First-principles data

pristine (-111) facet of m-ZrO2, surface Zr atom (bonded to 6 O, and to N of the adsorbate; 1.4 Å below the adsorbate-free surface's top heavy atom; one of 2 alike) beside intact adsorbed N2H4, at a coverage of 0.75/nm² / PBEsol ΔSCF on r2SCAN+rVV10 geometries (remark: its lab check passed, but had no case like this; less sure for a transition metal in a compound) / Zr 3d5/2 chemical shift referenced to the substrate's own Zr 3d5/2 line: 0.01 eV